Simulation summary

K2NiF4-type Rb2ZnF4 (I4/mmm)
functional: HSE06
calculated energy band gap: 6.66 eV

CHfNTi (I4₁md, tetragonal)
functional: HSE06
calculated energy band gap: 0.00 eV

MgMo₂Pt₃ (P4/mmm, tetragonal)
functional: optB88-vdW
calculated energy band gap: 0.00 eV

Mg₂SSe₄TeZn₄ (P1, triclinic)
functional: r2SCAN
calculated energy band gap: 2.31 eV

Al₄AsP₂Sb (Amm2, orthorhombic)
functional: vdW-DF-cx
calculated energy band gap: 0.43 eV

AlLa₂Pt (Amm2, orthorhombic)
functional: HSE06
calculated energy band gap: 0.00 eV

AsCoO₄ (C2/m, monoclinic), biaxially strained by +2.4% in the (100) plane
functional: HISS
calculated energy band gap: 5.14 eV

K4InI3Br2 (C2/m)
functional: PBEsol
calculated energy band gap: 2.58 eV

GeOSc₃ (Pm3̄m, cubic), lattice fixed to that of Sc₃SnO
functional: vdW-DF3-opt2
calculated energy band gap: 0.00 eV

LaNiSi₂ (R3̄m, rhombohedral), lattice fixed to that of SrNiSi₂
functional: HSE06
calculated energy band gap: 0.00 eV

Al₃PdZr₂ (R3̄m, rhombohedral), uniaxial [11̄00] strain of +3%
functional: LDA
calculated energy band gap: 0.00 eV

Ag₂Al₃Cu (Cmmm, orthorhombic), lattice fixed to that of Ru₂CuAl₃
functional: HSE12s
calculated energy band gap: 0.00 eV

LiS₂Y (I4₁/amd, tetragonal), biaxially strained by +1.6% in the (001) plane
functional: Hartree-Fock
calculated energy band gap: 9.27 eV

Cs₅FH₄ (R3̄m, rhombohedral)
functional: HSE06
calculated energy band gap: 3.49 eV

C₃Ca₂ (Pnnm, orthorhombic)
functional: DD-PBE0
calculated energy band gap: 2.57 eV

LiRh2In (Fm-3m)
functional: HSE06
calculated energy band gap: 0.00 eV

3R-MoS2 (R3m), -2.4% biaxial strain in the (0001) plane, other dimensions held
functional: r2SCAN+D3(BJ)
calculated energy band gap: 1.04 eV

Nb₅Pt₃ (Cmmm, orthorhombic)
functional: r2SCAN+SOC
calculated energy band gap: 0.00 eV

silver aluminum disulfide (P3m1, trigonal)
functional: HLE16
calculated energy band gap: 2.88 eV
experiment: AgAlS2 (chalcopyrite, I-42d): band gap = 3.13 eV

Pb₄S₃Se₂Sn (Imm2, orthorhombic)
functional: HSE06
calculated energy band gap: 0.54 eV

Ti2NiH2 (I4/mmm)
functional: HISS
remark: doubtful: it relaxed to a cell whose proportions differ from the given one's by over 8%
calculated energy band gap: 0.00 eV

Eu₃InO (Pm3̄m, cubic)
functional: WC
calculated energy band gap: 0.00 eV

calcium monoaluminate (P2₁/m, monoclinic)
functional: HSE06
calculated energy band gap: 6.92 eV

SnHfNb2S8 (P2/m)
functional: r2SCAN+D3(BJ)
calculated energy band gap: 0.00 eV

Hf₃Se₆TaTe₂ (P2/m, monoclinic)
functional: HSE06+D3(BJ)
calculated energy band gap: 0.00 eV

CuP₃Si₂ (Cm, monoclinic)
functional: HSE06
calculated energy band gap: 0.29 eV

elemental tin (Cmcm, orthorhombic)
functional: r2SCAN
remark: doubtful: the gap is so narrow that the bands may be crossed or inverted
calculated energy band gap: 0.11 eV
experiment: Sn (α, Fd-3m): band gap = 0.0 eV (300 K)

BiInTe₂ (R3m, rhombohedral)
functional: HSE06
calculated energy band gap: 0.52 eV

Cu₂InO₄Sc (P2/m, monoclinic)
functional: PBEsol
calculated energy band gap: 1.39 eV

K2BaTa2O7 (I4/mmm)
functional: optB88-vdW
calculated energy band gap: 2.13 eV

AgAl (Pmma, orthorhombic)
functional: HSE06
calculated energy band gap: 0.00 eV

Fe₃Si₂Ti (P3̄m1, trigonal)
functional: HSE06
calculated energy band gap: 1.54 eV